Simulation summary

Calculations on Li3BiW4O16 (space group P2/c) with r2SCAN+U yield a volume per atom of 11.5 Å³ per atom.